Task: estimate the PBEsol on r²SCAN+rVV10 geometries result for perovskite SrTiO3 with 1 Y for Ti and 1 Ta for Ti in 4 formula units (lowest arrangement found, stress-free, space group P1, pseudocubic axes a ≤ b ≤ c) (remark: not checked against measurements).
Answer: ⟨Z*_aa⟩ of Y 4.85 e, mean Born effective charge Z*_bb of Y 4.52 e, mean yttrium Born dynamical charge along c 4.51 e, ⟨Z*_aa⟩ of Ta 7.53 e, mean Born effective charge Z*_bb of Ta 6.68 e and mean tantalum Born dynamical charge along c 6.70 e

Task: estimate the PBEsol on r²SCAN+rVV10 geometries result for perovskite SrHfO3 with 2 Y for Sr and 1 Sr vacancy in 8 formula units (lowest arrangement found, stress-free, space group Pm, pseudocubic axes a ≤ b ≤ c) (remark: not checked against measurements).
Answer: ⟨Z*_aa⟩ of Y 3.88 e, mean Born effective charge Z*_bb of Y 3.59 e, mean yttrium Born dynamical charge along c 3.68 e, ⟨Z*_aa⟩ of Sr 2.44 e, mean Born effective charge Z*_bb of Sr 2.47 e and mean strontium Born dynamical charge along c 2.55 e

Task: estimate the PBEsol on r²SCAN+rVV10 geometries result for perovskite CaTiO3 with 1 Y for Ti and 1 F for O in 8 formula units (lowest arrangement found, stress-free, space group P1, pseudocubic axes a ≤ b ≤ c) (remark: not checked against measurements).
Answer: ⟨Z*_aa⟩ of Y 4.83 e, mean Born effective charge Z*_bb of Y 4.97 e, mean yttrium Born dynamical charge along c 3.87 e, ⟨Z*_aa⟩ of O -2.89 e, mean Born effective charge Z*_bb of O -2.88 e and mean oxygen Born dynamical charge along c -2.74 e